{"formula": "zinc blende GeSi", "case": "interstitial Cu atom, an ordered alloy, charge 0, spin 1/2, about Td symmetry, nucleus: Si with 4 Ge at 2.41 to 2.44 Å and 1 Cu at 2.45 Å, 2.45 Å from the atom with the most spin, mean of 4 alike", "xc": "PBEsol on HSE06 geometries", "remark": "probably depends on the cell's size", "net spin on the atom (in its Voronoi cell) [electrons]": 0.019}
{"formula": "diamond cubic Si", "case": "complex formed by an interstitial N atom and an interstitial O atom, charge 0, spin 1/2, about Cs symmetry, nucleus: Si with 4 Si at 2.37 to 2.43 Å, 3.3 Å from the atom with the most spin", "xc": "PBEsol on HSE06 geometries", "remark": "this charge is never the stable one", "net spin on the atom (in its Voronoi cell) [electrons]": 0.041}
{"formula": "quartz (O2Si)", "sg": "#154", "case": "complex formed by Ge substituting for Si and a vacancy on the O sublattice, charge +1, spin 1/2, about C1 symmetry, nucleus: Si with 4 O at 1.61 to 1.62 Å, 3.2 Å from the atom with the most spin", "xc": "PBEsol on HSE06 geometries", "remark": "this charge is never the stable one", "net spin on the atom (in its Voronoi cell) [electrons]": 0.008}
{"formula": "4H-CSi", "case": "Cl substituting for C, 4H polytype, charge 0, spin 1/2, on the hexagonal site of C, about Cs symmetry, nucleus: Si with 3 C at 1.83 Å, 1 Cl at 2.51 Å and 3 Si at 2.63 to 2.64 Å, with the most spin", "xc": "DD-PBE0 on HSE06 geometries", "net spin on the atom (in its Voronoi cell) [electrons]": 0.321}
{"formula": "beta-Si3N4", "sg": "P63/m", "case": "interstitial H next to interstitial H, charge -1, spin 1/2, about Cs symmetry, nucleus: Si with 4 N at 1.71 to 1.74 Å, 5.58 Å from the atom with the most spin", "xc": "PBEsol on HSE06 geometries", "remark": "this charge is never the stable one", "net spin on the atom (in its Voronoi cell) [electrons]": 0.004}
{"formula": "monoclinic HfO2", "sg": "P21/c", "case": "Cu on Hf's site, charge -2, spin 1/2, about C1 symmetry, nucleus: Hf with 7 O at 1.99 to 2.27 Å, 3.73 Å from the atom with the most spin", "xc": "PBEsol on HSE06 geometries", "net spin on the atom (in its Voronoi cell) [electrons]": 0.007}
{"formula": "hafnon (HfO4Si)", "case": "complex formed by a vacancy on the O sublattice and an interstitial H atom, charge -2, spin 1/2, about C1 symmetry, nucleus: Si with 3 O at 1.70 to 1.72 Å, 2.7 Å from the atom with the most spin", "xc": "PBEsol on HSE06 geometries", "net spin on the atom (in its Voronoi cell) [electrons]": 0.093}
{"formula": "sinoite (N2OSi2)", "case": "complex formed by a vacancy on the Si sublattice and an interstitial H atom, charge -2, spin 1/2, about C1 symmetry, nucleus: Si with 1 O at 1.63 Å and 3 N at 1.70 to 1.75 Å, 1.7 Å from the atom with the most spin", "xc": "PBEsol on HSE06 geometries", "net spin on the atom (in its Voronoi cell) [electrons]": 0.017}
{"formula": "zinc blende AsGa", "sg": "#216", "case": "interstitial C atom, charge +1, spin 1/2, about C2v symmetry, nucleus: Ga with 4 As at 2.44 to 2.45 Å, 7.33 Å from the atom with the most spin, mean of 4 alike", "xc": "r2SCAN on HSE06 geometries", "net spin on the atom (in its Voronoi cell) [electrons]": 0.003}
{"formula": "wurtzite GaN", "sg": "#186", "case": "complex formed by P substituting for N and an interstitial F atom, charge 0, spin 1/2, about Cs symmetry, nucleus: F with 1 P at 2.07 Å, 3 Ga at 2.08 to 2.11 Å and 2 N at 2.36 Å, part of the defect, 2.07 Å from the atom with the most spin", "xc": "HSE", "remark": "this charge is never the stable one", "net spin on the atom (in its Voronoi cell) [electrons]": 0.134, "net s spin on the atom (in its PAW sphere) [electrons]": 0.006, "net p spin on the atom (in its PAW sphere) [electrons]": 0.119}
{"formula": "zinc blende GaP", "case": "Ga self-interstitial, charge 0, spin 1/2, about Cs symmetry, nucleus: Ga with 3 P at 2.30 to 2.43 Å and 1 Ga at 2.67 Å, part of the defect and with the most spin", "xc": "r2SCAN on HSE06 geometries", "remark": "this charge is never the stable one; the state is in doubt", "net spin on the atom (in its Voronoi cell) [electrons]": 0.350}
{"formula": "anatase O2Ti", "sg": "#141", "case": "Fe substituting for Ti, charge -2, spin 2, about D2d symmetry, nucleus: Fe with 6 O at 2.04 to 2.11 Å, part of the defect and with the most spin", "xc": "DD-PBE0 on HSE06 geometries", "net spin on the atom (in its Voronoi cell) [electrons]": 3.788}
{"formula": "monoclinic ZrO2", "sg": "P21/c", "case": "Cl on O's site, charge 0, spin 1/2, on the O site with 3 Zr at a mean 2.09 Å, about C1 symmetry, nucleus: Zr with 7 O at 2.06 to 2.30 Å, 3.3 Å from the atom with the most spin", "xc": "r2SCAN on HSE06 geometries", "net spin on the atom (in its Voronoi cell) [electrons]": 0.023}
{"formula": "HfO4Zr", "sg": "#7", "case": "Ti substituting for Hf, polar orthorhombic phase, Hf and Zr in alternate (001) planes, charge -1, spin 1/2, about C1 symmetry, nucleus: Ti with 7 O at 2.03 to 2.42 Å, part of the defect and with the most spin", "xc": "PBEsol on HSE06 geometries", "net spin on the atom (in its Voronoi cell) [electrons]": 0.824}
{"formula": "diamond-cubic Ge", "sg": "Fd-3m", "case": "vacancy of Ge, at the measured lattice, charge -3, spin 1/2, about C1 symmetry, nucleus: Ge with 4 Ge at 2.46 to 2.54 Å, 5.57 Å from the atom with the most spin", "xc": "PBEsol on HSE06 geometries", "remark": "probably depends on the cell's size; sensitive to the k-mesh", "net spin on the atom (in its Voronoi cell) [electrons]": 0.048}